Computed values

Calculations on HfPt2Sc in Cmcm with r2SCAN meta-GGA yield a reflectivity at 450 nm of 40 %, a reflectivity at 550 nm of 50 %, a reflectivity at 633 nm of 59 % and a reflectivity at 650 nm of 62 %. Calculations on Ba2CaPt4Sb3 in P-4m2 with r²SCAN+rVV10 yield a reflectivity at 450 nm of 37 %, a reflectivity at 550 nm of 43 %, a reflectivity at 633 nm of 53 % and a reflectivity at 650 nm of 53 %. With r2SCAN meta-GGA, we obtain for HfIr2LaTa in I-4m2 a reflectivity at 450 nm of 44 %, a reflectivity at 550 nm of 50 %, a reflectivity at 633 nm of 52 % and a reflectivity at 650 nm of 51 %. With r2SCAN meta-GGA, we obtain for BaMg2Ag4Zn in R-3m a reflectivity at 450 nm of 72 %, a reflectivity at 550 nm of 63 %, a reflectivity at 633 nm of 75 % and a reflectivity at 650 nm of 77 %. With r2SCAN meta-GGA, we obtain for Ga2LaPd4 in P42/mnm a reflectivity at 450 nm of 55 %, a reflectivity at 550 nm of 58 %, a reflectivity at 633 nm of 60 % and a reflectivity at 650 nm of 59 %. Calculations on NiSn4 in P4/mmm with r2SCAN meta-GGA yield a reflectivity at 450 nm of 68 %, a reflectivity at 550 nm of 69 %, a reflectivity at 633 nm of 74 % and a reflectivity at 650 nm of 74 %. With r2SCAN meta-GGA, we obtain for Ga2RhSr in Pnma a reflectivity at 450 nm of 45 %, a reflectivity at 550 nm of 49 %, a reflectivity at 633 nm of 56 % and a reflectivity at 650 nm of 57 %. With r2SCAN meta-GGA, we obtain for Nb2Ta2Ti4W in P-1 a reflectivity at 450 nm of 49 %, a reflectivity at 550 nm of 47 %, a reflectivity at 633 nm of 55 % and a reflectivity at 650 nm of 58 %. Calculations on Au2CuPd3 in Cmmm with r2SCAN meta-GGA yield a reflectivity at 450 nm of 51 %, a reflectivity at 550 nm of 59 %, a reflectivity at 633 nm of 64 % and a reflectivity at 650 nm of 64 %. Calculations on Ba2Ge2Bi in Cmmm with r²SCAN+rVV10 yield a reflectivity at 450 nm of 44 %, a reflectivity at 550 nm of 40 %, a reflectivity at 633 nm of 38 % and a reflectivity at 650 nm of 39 %. With r²SCAN+rVV10, we obtain for AsBa3Br2 in Immm a reflectivity at 450 nm of 18 %, a reflectivity at 550 nm of 17 %, a reflectivity at 633 nm of 12 % and a reflectivity at 650 nm of 11 %. With r2SCAN meta-GGA, we obtain for Ca4IrZn in C2/c a reflectivity at 450 nm of 49 %, a reflectivity at 550 nm of 60 %, a reflectivity at 633 nm of 63 % and a reflectivity at 650 nm of 63 %. With r2SCAN meta-GGA, we obtain for Al3IrSiSnY3 in P-6 a reflectivity at 450 nm of 50 %, a reflectivity at 550 nm of 49 %, a reflectivity at 633 nm of 49 % and a reflectivity at 650 nm of 49 %. Calculations on L21 FeRu2Sn with r2SCAN meta-GGA yield a reflectivity at 450 nm of 58 %, a reflectivity at 550 nm of 61 %, a reflectivity at 633 nm of 54 % and a reflectivity at 650 nm of 53 %. Calculations on GaLa2Pt6Si in Pmmn with r2SCAN meta-GGA yield a reflectivity at 450 nm of 49 %, a reflectivity at 550 nm of 53 %, a reflectivity at 633 nm of 54 % and a reflectivity at 650 nm of 55 %. With r2SCAN meta-GGA, we obtain for FeIrRh6 in Fm-3m a reflectivity at 450 nm of 78 %, a reflectivity at 550 nm of 79 %, a reflectivity at 633 nm of 80 % and a reflectivity at 650 nm of 80 %. Calculations on CoNi3 in I4/mmm with r2SCAN meta-GGA yield a reflectivity at 450 nm of 67 %, a reflectivity at 550 nm of 67 %, a reflectivity at 633 nm of 67 % and a reflectivity at 650 nm of 67 %. Calculations on AlAuSc2 in P4/mmm with r2SCAN meta-GGA yield a reflectivity at 450 nm of 42 %, a reflectivity at 550 nm of 47 %, a reflectivity at 633 nm of 47 % and a reflectivity at 650 nm of 47 %. With r2SCAN meta-GGA, we obtain for Co7Ge6Ti4 in Im-3m a reflectivity at 450 nm of 52 %, a reflectivity at 550 nm of 55 %, a reflectivity at 633 nm of 55 % and a reflectivity at 650 nm of 55 %. With r2SCAN meta-GGA, we obtain for AuC2Hf4Si in P-6m2 a reflectivity at 450 nm of 46 %, a reflectivity at 550 nm of 48 %, a reflectivity at 633 nm of 45 % and a reflectivity at 650 nm of 46 %. Calculations on ZrCu3Zn9 in C2/m with r2SCAN meta-GGA yield a reflectivity at 450 nm of 51 %, a reflectivity at 550 nm of 53 %, a reflectivity at 633 nm of 60 % and a reflectivity at 650 nm of 61 %. Calculations on Al4CoNiY2 in Amm2 with r2SCAN meta-GGA yield a reflectivity at 450 nm of 53 %, a reflectivity at 550 nm of 52 %, a reflectivity at 633 nm of 53 % and a reflectivity at 650 nm of 53 %. Calculations on CoFe3 in P2/m with r2SCAN meta-GGA yield a reflectivity at 450 nm of 53 %, a reflectivity at 550 nm of 54 %, a reflectivity at 633 nm of 56 % and a reflectivity at 650 nm of 56 %. Calculations on Ca3Cu4Mg7 in C2/m with r2SCAN meta-GGA yield a reflectivity at 450 nm of 72 %, a reflectivity at 550 nm of 83 %, a reflectivity at 633 nm of 84 % and a reflectivity at 650 nm of 85 %.